## Hf2Ti3CN4 [R-3m, no. 166]
r2SCAN meta-GGA results
lattice parameter along the a axis: 3.112 Å
lattice parameter c: 37.67 Å
theoretical density: 8.963 g/cm3
avg. NN distance rNN: 2.180 Å

## 1T-platinum diselenide [P-3m1, no. 164], uniaxial strain ε = -2% along [1-100]
optB88-vdW results
remark: doubtful: it relaxed to a cell whose proportions differ from the given one's by over 8%
density of states within about 0.2 eV of the Fermi energy: 0.161 states/eV per atom
E_strain: 3.055 meV/atom
longitudinal stress in uniaxial tension (+) or compression (−): -2.273 GPa

## Au5Ag2 [R-3m, no. 166], biaxially strained by +0.75% in the (0001) plane
PET-OMAD-S (machine-learned potential) results
volume: 17 A^3/atom

## Ta6TiSiC4 [P-6m2, no. 187]
MACE-MPA-0 (machine-learned potential) results
frequency of the lowest Γ-point optical mode (negative values denote imaginary frequencies): 41.06 cm⁻¹

## CdMg2ZnS3Se [Cm, no. 8], biaxially strained by +2.4% in the (001) plane
PBEsol+D3(BJ) results
volume: 23 A^3/atom

## MgCdGa [I-4m2]
DFT (PBE) results
volume: 25 A^3/atom

## PbSn [P4/mmm, no. 123]
MACE-MPA-0 (machine-learned potential) results
formation energy from the elements: 0.1 eV per atom

## Ni3Pd [Fm-3m, no. 225]
PW91 results
computed band gap: 0.0 eV